Computed values

| compound | space group | case | theory | remark | result |
|---|---|---|---|---|---|
| a-In–Ga–Zn–O with cation ratio In:Ga:Zn = 2:1:1 | - | O atom (neighbours Ga at 1.82 Å (which has 4 O), In at 2.12 Å (6 O), Zn at 2.14 Å (5 O); 3.02 Å from the defect) at an O vacancy holding one H (charge +1; as H on metal; the missing O was bonded to 2 In and 1 Ga; nearest metals In at 2.1 Å, In at 2.1 Å, Ga at 2.8 Å, Zn at 3.7 Å and Ga at 3.9 Å) | HSE06 ΔSCF on r²SCAN geometries | not checked against measurements; a learned potential made the glass; includes a lasting rearrangement of the glass; without the cell's charged background, about 0.2 eV higher per unit of positive charge | ΔBE(O 1s) relative to the O mean in the defect-free film -0.56 eV |
| amorphous Al2O3 on amorphous InGa3Zn2O8 | - | O atom (bonded to 3 Al at 1.77 to 1.87 Å; 2.4 Å from the defect's centre; 5.3 Å into the amorphous Al2O3 from the interface) at an O vacancy (charge 0; 5.2 Å into the amorphous Al2O3 from the interface) in a stack | r²SCAN ΔSCF on HSE06 geometries | atoms' shifts narrowly missed their lab check; one small model of the interface | ΔE$_{B}$(O 1s) relative to the same atom in the defect-free system -0.04 eV |
| amorphous form of InGaZnO$_{4}$ | - | O atom (neighbours Ga at 1.92 Å (which has 4 O), Zn at 1.98 Å (5 O), In at 2.23 Å (5 O), In at 2.35 Å (5 O); 2.49 Å from the defect) at interstitial H (charge -1; as H on metal; nearest metals In at 1.9 Å, Ga at 2.0 Å, Zn at 2.6 Å, Ga at 3.1 Å and Zn at 3.4 Å) | HSE06 ΔSCF on r²SCAN geometries | not checked against measurements; a learned potential made the glass; usually not the lowest form at this charge; without the cell's charged background, about 0.2 eV higher per unit of positive charge | ΔBE(O 1s) relative to the O mean in the defect-free film -0.47 eV |
| ordered Hf$_{0.5}$Zr$_{0.5}$O$_{2}$ | Pc | Ta replacing Hf, polar orthorhombic phase, Hf and Zr in alternate (001) planes, charge +1, atom: O with 1 Ta at 1.93 Å, 1 Hf at 2.22 Å and 1 Zr at 2.27 Å, 1.9 Å from the defect | PBEsol ΔSCF on r²SCAN geometries | such values missed their lab check | oxygen 1s core-electron binding energy minus its value at the same site in the defect-free lattice 0.54 eV; O 1s binding energy minus its site-averaged value in the defect-free lattice 0.31 eV |
| amorphous Al2O3 on amorphous InGaZn4O7 | - | O atom (bonded to 3 Al at 1.73 to 2.01 Å; 1.4 Å from the defect's centre; 2.3 Å into the amorphous Al2O3 from the interface) at an O vacancy with added 2 H (charge +2; 1.4 Å into the amorphous Al2O3 from the interface) in a stack | HSE06 ΔSCF | atoms' shifts narrowly missed their lab check; one small model of the interface; includes a wider rearrangement of the stack; includes this model's interface dipole | ΔBE(O 1s) vs. the interior mean of defect-free amorphous InGaZn$_{4}$O$_{7}$ 1.10 eV |
| bare (0001) β-Si$_{3}$N$_{4}$ | - | O atom (bonded to H and C) of intact adsorbed acetic acid, coverage 0.67 × 10¹⁴ cm⁻² | r²SCAN ΔSCF on r²SCAN+rVV10 geometries | not checked against measurements; the surface is metastable, as it has a lower form; at best metastable, as a reacted form is lower | ΔE$_{B}$(O 1s) referenced to gas-phase AcOH (O bonded to H and C) -2.12 eV; initial-state part of the O 1s shift (relative to O bonded to H and C in gaseous AcOH) -0.56 eV; final-state (screening) part of the O 1s shift (relative to O bonded to H and C in gaseous AcOH) -1.56 eV |
| amorphous SiO$_{2}$ capped with amorphous Hf$_{0.5}$Zr$_{0.5}$O$_{2}$ | - | O atom (bonded to 2 Zr at 2.05 to 2.37 Å and 2 Hf at 2.17 to 2.30 Å; 5.6 Å into the amorphous Hf0.5Zr0.5O2 from the interface) in a stack | PBEsol ΔSCF on HSE06 geometries | atoms' shifts narrowly missed their lab check; one small model of the interface | O 1s chemical shift from the average binding energy in the bulk-like region of the amorphous Hf$_{0.5}$Zr$_{0.5}$O$_{2}$ -0.01 eV; initial-state O 1s core-level shift with respect to the average line position inside the a-Hf$_{0.5}$Zr$_{0.5}$O$_{2}$ 0.02 eV; final-state part of the O 1s CLS (vs. a-Hf$_{0.5}$Zr$_{0.5}$O$_{2}$ interior mean) -0.03 eV |
| a-In–Ga–Zn–O with cation ratio In:Ga:Zn = 5:1:6 | - | O atom (neighbours Zn at 2.00 Å (which has 3 O), In at 2.09 Å (5 O), Zn at 2.17 Å (5 O), Zn at 2.19 Å (4 O); 2.9 Å from the defect) at an O vacancy (charge 0; the missing O was bonded to 2 In and 2 Zn; nearest metals In at 1.6 Å, Zn at 1.8 Å, Zn at 2.1 Å, In at 2.3 Å and Ga at 3.7 Å) | r²SCAN ΔSCF | not checked against measurements; a learned potential made the glass | ΔBE(O 1s) relative to the O mean in the defect-free film -0.31 eV |
| a-In–Ga–Zn–O with cation ratio In:Ga:Zn = 1:1:2 | - | O atom (neighbours Zn at 1.88 Å (which has 3 O), In at 2.12 Å (5 O), In at 2.19 Å (5 O); 2.44 Å from the defect) at an O vacancy (charge +2; the missing O was bonded to 1 In and 3 Zn; nearest metals In at 2.1 Å, Zn at 2.3 Å, Zn at 2.5 Å, Zn at 2.8 Å and Ga at 3.4 Å) | HSE06 ΔSCF on r²SCAN geometries | not checked against measurements; a learned potential made the glass; without the cell's charged background, about 0.2 eV higher per unit of positive charge | ΔBE(O 1s) relative to the O mean in the defect-free film -0.18 eV |
| hydroxylated ($\bar{1}$11) face of monoclinic-phase HfO$_{2}$ bearing 2.3 terminal and 2.3 bridging OH groups per square nanometer | - | O atom (bonded to Mo) of intact adsorbed MoO2Cl2, coverage 0.76 × 10¹⁴ cm⁻² | PBEsol ΔSCF on r²SCAN+rVV10 geometries | not checked against measurements | ΔE$_{B}$(O 1s) relative to Mo-bonded O in MoO$_{2}$Cl$_{2}$ gas -2.47 eV |
| SiO$_{2}$ (amorphous, dried, strained and exposed Si, free OH: 1.4/nm²) | - | O atom (bonded to H and O; donating an H bond to O) of intact adsorbed H2O2, coverage 0.69 × 10¹⁴ cm⁻² | r²SCAN ΔSCF on r²SCAN+rVV10 geometries | not checked against measurements; one small patch, and a learned potential made the glass; the surface is metastable, as it has a lower form; less sure, as electrons probably drifted into a level that the hole pulls down | O 1s binding energy shift relative to the O atom bonded to H and O in gas-phase H$_{2}$O$_{2}$ -0.76 eV; final-state (screening) part of the O 1s shift (relative to O bonded to H and O in gaseous H2O2) -1.84 eV |
| a-In–Ga–Zn–O with cation ratio In:Ga:Zn = 1:2:1 | - | O atom (neighbours Ga at 1.89 Å (which has 4 O), Zn at 1.99 Å (4 O), Ga at 1.99 Å (4 O), In at 2.29 Å (5 O); 2.43 Å from the defect) at interstitial H (charge -1; as H on metal; nearest metals Ga at 1.7 Å, In at 2.1 Å, In at 2.4 Å, Zn at 2.8 Å and In at 3.0 Å) | r²SCAN ΔSCF | not checked against measurements; a learned potential made the glass; usually not the lowest form at this charge; includes a lasting rearrangement of the glass; without the cell's charged background, about 0.2 eV higher per unit of positive charge | ΔBE(O 1s) relative to the O mean in the defect-free film -0.30 eV |